Calculated properties

According to GFN1-xTB (tight binding), Sn3Ge5 (P-43m) has a volume of 27.1 Å³/atom.
According to DFT (r2SCAN), GaBAs2 (P-4m2) has a volume of 18.0 Å³/atom.